Computed values

O impurity at the (21-31) twin boundary of hcp Ru, A = 0.93 nm² per solute / RPBE (remark: the same calculation in r2SCAN missed its lab check) / segregation energy at the most stable site, relative to an interstitial site in bulk Ru (negative = favorable segregation): -1.95 eV